Calculated properties

| Formula | Symmetry | Case | Functional | Remark | Minimum principal component of the elastic dipole tensor, charge state +2, Fermi level at the valence band maximum (positive for expansion) [eV] | Intermediate principal value of the elastic dipole tensor (positive = expansive) for charge state +2, Fermi level at the VBM [eV] | Maximum principal elastic dipole, charge +2, EF − E_VBM = 0 (positive for expansion) [eV] |
|---|---|---|---|---|---|---|---|
| o-hafnia | Pca21, orthorhombic | C_O-C_O associate, in its lowest form at each charge | DD-r2SCAN | not checked against measurements | -0.4 | 12.2 | 26.5 |